At the r2SCAN meta-GGA level, La6RhZn (I4/mmm) shows a plasma frequency of 2.75 eV, an rms Fermi velocity ⟨v_F²⟩^(1/2) of 3.21 ×10⁵ m/s, a ρ_0 × λ of 22.3 ×10⁻¹⁶ Ω m², a plasma frequency along the direction where it is lowest of 1.03 eV, a highest plasma frequency ω_p in any direction of 3.29 eV and a resistivity × MFP along the best axis of 15.8 ×10⁻¹⁶ Ω m².
According to r2SCAN meta-GGA, Rh7Hf4Ge6 (Im-3m) has a Ge 4p PDOS per atom integrated over occupied states of 2.9 and an occupied Ge 4p band center relative to the Fermi level of -4.26 eV.